First-principles data

Compound	Symmetry	Case	Functional	Remark	Result
HfZrO4	Pc	Ga on Hf's site next to a vacancy of O, polar orthorhombic phase, Hf and Zr in alternate (001) planes, charge -1, on the O site with 2 Hf at 2.04 to 2.14 Å and 1 Zr at 2.17 Å, atom: Hf with 6 O at 2.01 to 2.24 Å, 2.2 Å from the defect	r²SCAN	-	ground-state q_Bader(Hf) 2.56 e; shift in the QTAIM atomic charge of Hf from its value in the defect-free crystal -0.11 e
monoclinic hafnia	-	N_{i} defect, charge -1, on the O site with 3 Hf at 2.04 to 2.14 Å, atom: Hf with 1 N at 2.09 Å and 7 O at 2.10 to 2.30 Å, 2.1 Å from the defect	r²SCAN	-	ground-state q_Bader(Hf) 2.60 e; shift in the QTAIM atomic charge of Hf from its value in the defect-free crystal -0.05 e
β-Si3N4(0001) with 6.0 NH2 and 6.0 NH per nm²	-	Hf atom (in Cl3Hf; bonded to 3 Cl, and to 4 N of the surface) of the adsorbed product of the step N-H* + HfCl4 → N-HfCl3* + HCl, coverage 0.67 per nm²	r²SCAN on r²SCAN+rVV10 geometries	the product may have lower forms; less sure, as electrons probably drifted into a level that the hole pulls down	QTAIM charge of Hf in the presence of the core hole, including the hole's charge 2.44 e; Bader electrons gained by the adsorbate upon core-hole creation (overestimates the charge transfer) 0.57
α-cristobalite SiO2(101) with 4.9 single silanols per nm²	-	Hf atom (in C7H20HfN3; bonded to 3 N, and to 2 O of the surface) of the adsorbed product of the step O-Hf(NEtMe)3* + MeNH2 → O-Hf(NHMe)(NEtMe)2* + HNEtMe (earlier: Hf(NEtMe)4 binds at O-H and loses NEtMe as HNEtMe), coverage 0.61 per nm²	r²SCAN on r²SCAN+rVV10 geometries	the product may have lower forms	Bader atomic charge q(Hf) in the electronic ground state 2.43 e; QTAIM charge of Hf in the presence of the core hole, including the hole's charge 2.47 e; Bader electrons gained by the adsorbate upon core-hole creation (overestimates the charge transfer) 0.22
TiN(001)/a-HfO2/a-SiO2/TiN(001) with 1.7 nm⁻² of excess O	-	Hf atom (bonded to 5 O at 1.97 to 2.27 Å and 1 N at 2.17 Å; 2.2 Å into the amorphous HfO2 from the electrode's outer plane) in a stack	r²SCAN	one small model of the interface	net atomic charge of Hf from Bader analysis of the ground state 2.61 e; electron gain on the core-hole atom in bands within about 1 eV of the Fermi level 0.51
bare Ru(0001) surface	-	Hf atom (bonded to 4 Br, and to 4 Ru of the surface) of intact adsorbed HfBr4, surface concentration Γ = 0.99 nm⁻²	r²SCAN on r²SCAN+rVV10 geometries	-	Bader atomic charge q(Hf) in the electronic ground state 1.74 e; QTAIM charge of Hf in the presence of the core hole, including the hole's charge 1.39 e; Bader electrons gained by the adsorbate upon core-hole creation (overestimates the charge transfer) 1.19
TiN(001)/a-HfO2/TiN(001) MIM structure with 5.2 added oxygen atoms per nm²	-	Hf atom (bonded to 6 O at 2.03 to 2.38 Å and 1 Cl at 2.64 Å; bonded to the added Cl; 3.5 Å into the amorphous HfO2 from the electrode's outer plane) at interstitial Cl (2.3 Å into the amorphous HfO2 from the electrode's outer plane) in a stack	r²SCAN	one small model of the interface; the stack has a lower, rebuilt form; includes a wider rearrangement of the stack	net atomic charge of Hf from Bader analysis of the ground state 2.70 e; electron gain on the core-hole atom in bands within about 1 eV of the Fermi level 0.20
H-terminated Si(100)-(2×1) (one H per dimer atom)	-	Hf atom (in Br3Hf; bonded to 3 Br, and to Si of the surface) of the adsorbed product of the step Si-H* + HfBr4 → Si-HfBr3* + HBr, surface concentration Γ = 0.85 nm⁻²	r²SCAN on r²SCAN+rVV10 geometries	the product may have lower forms	Bader atomic charge q(Hf) in the electronic ground state 1.97 e
hydroxylated α-Al2O3(0001) slab carrying 15.3 bridging OH groups per square nanometer of surface	-	Hf atom (in C3H8HfN; bonded to N, and to 3 O of the surface) of the adsorbed product of the step O-H* + (O)2Hf(NEtMe)2* → (O)3Hf(NEtMe)* + HNEtMe (earlier: Hf(NEtMe)4 binds at O-H and loses NEtMe as HNEtMe, then the grafted group loses NEtMe as HNEtMe to another O-H), surface concentration Γ = 0.73 nm⁻²	r²SCAN on r²SCAN+rVV10 geometries	the product may have lower forms	Bader atomic charge q(Hf) in the electronic ground state 2.50 e; QTAIM charge of Hf in the presence of the core hole, including the hole's charge 2.62 e; Bader electrons gained by the adsorbate upon core-hole creation (overestimates the charge transfer) 0.57
bare Mo(110)	-	Hf atom (in C6H18HfN3; bonded to 3 N, and to 2 Mo of the surface) of the adsorbed product of the step Hf(NMe2)4 → Hf(NMe2)3* + NMe2*, coverage 0.89 per nm²	r²SCAN on r²SCAN+rVV10 geometries	the product may have lower forms	Bader atomic charge q(Hf) in the electronic ground state 1.86 e; QTAIM charge of Hf in the presence of the core hole, including the hole's charge 1.44 e; Bader electrons gained by the adsorbate upon core-hole creation (overestimates the charge transfer) 1.24